Calculated properties

Q: What does optB88-vdW//rev-vdW-DF2 give for the reaction CCHCCHCC* → CCHCC* + CHC* on Ru(10-15) (remark: the same calculation in rev-vdW-DF2 missed its lab check)?
A: The activation energy from the adsorbed reactant is 0.94 eV.

Task: estimate the RPBE//rev-vdW-DF2 result for the reaction Rh(acac)(CO)2* → Rh(CH3C(O)CHC(CH2)O)(CO)2* + H* on Rh(211) (acac: acetylacetonate).
Answer: activation energy from the adsorbed reactant 0.84 eV and transition-state level on the energy profile, with the gas-phase reactant as zero -0.84 eV

Task: estimate the rev-vdW-DF2 result for SiF2* dissociation to SiF* + F* at the (110) surface of molybdenum (remark: this method missed its lab check).
Answer: activation energy from the adsorbed reactant 0.30 eV and transition-state level on the energy profile, with the gas-phase reactant as zero -2.10 eV

Task: estimate the r2SCAN+rVV10//rev-vdW-DF2 result for the decomposition of chemisorbed or physisorbed SiCl2CH3 to surface-bound SiClCH3 and Cl on Ni/Si-terminated NiSi(111) (remark: the same calculation in rev-vdW-DF2 missed its lab check).
Answer: activation energy from the adsorbed reactant 0.23 eV

Q: What does RPBE//rev-vdW-DF2 give for SiHCl* → SiCl* + H* on the Si-terminated tetragonal WSi2(112) surface (remark: the barrier may be too low, as DFT didn't follow the whole path)?
A: The activation energy from the adsorbed reactant is 0.61 eV.

Q: What does optB88-vdW//rev-vdW-DF2 give for the reaction AlH(N(CH3)3)* → Al(N(CH3)3)* + H* on Al-terminated RuAl(100) (remark: the same calculation in rev-vdW-DF2 missed its lab check)?
A: The activation energy from the adsorbed reactant is 0.90 eV.

Task: estimate the rev-vdW-DF2 result for the elementary step cyclo[C(CF3)CHC(CF3)OSiHO]* → cyclo[C(CF3)CHC(CF3)OSiO]* + H* on the Ir(211) surface (remark: this method missed its lab check; the saddle is mainly another motion than the bond's breaking).
Answer: activation energy from the adsorbed reactant 0.36 eV

Task: estimate the rev-vdW-DF2 result for the formation of cyclo[C(CH3)(SiCl2)CHCHCHCH]* and Cl* from cyclo[C(CH3)(SiCl3)CHCHCHCH]* on the Si termination of PtSi(011) (lattice constants b < a < c) (remark: this method missed its lab check).
Answer: activation energy from the adsorbed reactant 1.29 eV and transition-state level on the energy profile, with the gas-phase reactant as zero -0.53 eV

Task: estimate the RPBE//rev-vdW-DF2 result for MoO(NH2)Cl4_ads → MoOCl4_ads + NH2_ads on Mo2N(001) (β phase, Mo/N surface termination) (remark: the barrier may be too low, as DFT didn't follow the whole path).
Answer: activation energy from the adsorbed reactant 0.52 eV

Q: What does RPBE//rev-vdW-DF2 give for surface dissociation of adsorbed Si2 to 2 adsorbed Si atoms on the aluminum-terminated (110) facet of Al3Ti?
A: The activation energy from the adsorbed reactant is 0.26 eV.

Task: estimate the rev-vdW-DF2 result for the reaction SiCl2SiCl3* → SiCl3* + SiCl2* on Si-terminated C54-TiSi2(111) precovered with 8.8 Si per nm² (periodic surface cell of 1.36 square nanometres) (remark: this method missed its lab check on clean surfaces' barriers; the barrier may be too high, as the path starts above the reactants' lowest state).
Answer: activation energy from the adsorbed reactant 1.01 eV, reverse barrier referenced to the products adsorbed separately 1.27 eV and transition-state energy relative to that on the clean surface, both referenced to the gas phase 0.71 eV

Task: estimate the rev-vdW-DF2 result for the surface reaction Ni(CO)4(ads) → Ni(CO)3(ads) + CO(ads) on Al/Ni-terminated NiAl(110) with preadsorbed Ni at a coverage of 22.4 nm⁻² (periodic surface cell of 0.94 square nanometres) (remark: this method missed its lab check on clean surfaces' barriers; the surface itself rearranges; an adsorbed state may be short-lived; it may split as it lands).
Answer: activation energy from the adsorbed reactant 0.35 eV

Task: estimate the optB88-vdW//rev-vdW-DF2 result for *SiI3N(C(CH3)(NCH3))(CH3) → *Me-amd + *SiI3 on CoSi2(111) (Si-term.) (Me-amd: N,N'-dimethylacetamidinate) (remark: the same calculation in rev-vdW-DF2 missed its lab check; a lower, chelated state may have been missed; only an estimate, as no saddle converged).
Answer: activation energy from the adsorbed reactant 0.55 eV

Q: What does RPBE//rev-vdW-DF2 give for the elementary step cyclo[CH2CH2CH2CH2CH2]* → cyclo[CH2CH2CH2CH2CH]* + H* on the Cu(111) surface (remark: the reactant is unbound in this method, so this means little)?
A: The activation energy from the adsorbed reactant is 1.74 eV.

Task: estimate the optB88-vdW//rev-vdW-DF2 result for the reaction CNH2* → NH2* + C* on Si-terminated ZrSi2(021) (axes c < a < b) (remark: the same calculation in rev-vdW-DF2 missed its lab check).
Answer: activation energy from the adsorbed reactant 0.55 eV

Task: estimate the RPBE//rev-vdW-DF2 result for CNH(ads) → NH(ads) + C(ads) on mixed-terminated (Al/Sc) Al3Sc(111).
Answer: activation energy from the adsorbed reactant 0.37 eV

Task: estimate the r2SCAN+rVV10//rev-vdW-DF2 result for the reaction CHCHCH* → CHCHC* + H* on Ni-terminated δ-Ni2Si(100) (axes b < a < c) (remark: the same calculation in rev-vdW-DF2 missed its lab check).
Answer: activation energy from the adsorbed reactant 0.62 eV

Q: What does r2SCAN+rVV10//rev-vdW-DF2 give for the decomposition of chemisorbed or physisorbed CH3NH2 to surface-bound CH2NH2 and H on Co/Si-terminated CoSi(100) (remark: the same calculation in rev-vdW-DF2 missed its lab check; the slab's lower magnetic state isn't used)?
A: The activation energy from the adsorbed reactant is 1.08 eV and the transition-state level on the energy profile, with the gas-phase reactant as zero is -0.53 eV.

Q: What does optB88-vdW//rev-vdW-DF2 give for SiH2Br2* → SiH2Br* + Br* on the Si-terminated tetragonal MoSi2(112) surface (remark: the same calculation in rev-vdW-DF2 missed its lab check)?
A: The activation energy from the adsorbed reactant is 0.30 eV and the transition-state level on the energy profile, with the gas-phase reactant as zero is -0.25 eV.